Mo (#229), vacancy-mediated migration of Ag, occupying the Mo lattice site, associated with a missing Mo atom; DFT (r2SCAN); silver Bader net charge in the minimum-energy state: -0.58 e; magnetic moment of Ag in the lowest-energy state: 0.0 μB; ground-state relaxation volume: -5.3 Å3; minimum Ag-Mo distance in the ground state: 2.74 angstrom